Computed values

formula & space group & functional & remark & alloy formation enthalpy from the Pccn parent compounds Bi$_2$O$_3$ and Sb$_2$O$_3$ [meV atom⁻¹] \\
\hline
Bi$_7$SbO$_{12}$ & P1, #1 & HSE06 & doubtful: it includes the strain energy of another functional's geometry & -2.94 \\